First-principles data

Within HSE06-D3(BJ)//r²SCAN+rVV10, the etch step (*O)Si(OH)3 + H2O(g) + H2O(g) → *OH + H2O(g) + Si(OH)4(g) (H2O breaking the last Si-O back bond, with a second H2O as the proton's relay; once the site has reacted with 2 H2O) on a-SiO₂ with 4.1 surface OH sites per nm² (at the Si that starts bonded to O at 1.62, O at 1.63, O at 1.63 and O at 1.63 Å, whose 1.63 Å bond breaks, 1.45 nm² cell) (remark: one patch of a glass that a learned potential made; one site of one small amorphous model; the surface is metastable, as it has a lower form) is found to have a calculated electronic band gap of the thin slab prior to the step, with surface states included of 7.37 eV, a position of the slab's highest filled level prior to reaction, with the vacuum level set to zero of -8.79 eV, a pre-reaction lowest unoccupied energy level of the slab with respect to vacuum of -1.41 eV, a calculated gap between the highest occupied and lowest unoccupied levels of the thin slab, surface states included, after the step and loss of any gaseous product of 7.35 eV, a vacuum-referenced energy of the slab's highest occupied state after reaction and desorption of any volatile product of -8.91 eV and a vacuum-aligned lowest unoccupied level of the product slab, free of gaseous products of -1.56 eV.
The reaction N-H* + SnCl4 → N-SnCl3* + HCl (first ligand exchange) on β-Si₃N₄(0001) terminated with 6.0 NH₂ and 6.0 NH groups per nm² (1.50 nm² cell) was studied in HSE06-D3(BJ)//r²SCAN+rVV10, where its calculated thin-slab band gap with surface states for the starting surface equals 4.14 eV, its ε_HOMO of the starting slab relative to the vacuum level equals -4.87 eV, its lowest unoccupied energy level of the starting slab with respect to vacuum equals -0.73 eV, its calculated E_gap (thin slab, incl. surface states, after reaction, any gas product removed) equals 2.82 eV, its vacuum-referenced highest occupied level of the reacted slab once any volatile product has desorbed equals -5.62 eV and its lowest unoccupied energy level of the product slab with respect to vacuum, without any gaseous by-product equals -2.81 eV.
Within HSE06-D3(BJ)//r²SCAN+rVV10, the reaction Si-H* + Si(NMe2)4 → Si-Si(NMe2)3* + HNMe2 (ligand exchange on a hydrogen-ended surface) on H-terminated Si(100)-(2×1) with one H per dimer atom (1.18 nm² cell) (remark: its k-points omit Γ, so the gap may be too wide) is found to have a calculated thin-slab band gap with surface states for the starting surface of 2.12 eV, an ε_HOMO of the starting slab relative to the vacuum level of -5.50 eV, a lowest unoccupied energy level of the starting slab with respect to vacuum of -3.38 eV, a calculated E_gap (thin slab, incl. surface states, after reaction, any gas product removed) of 2.12 eV, a vacuum-referenced highest occupied level of the reacted slab once any volatile product has desorbed of -4.98 eV and a lowest unoccupied energy level of the product slab with respect to vacuum, without any gaseous by-product of -2.86 eV.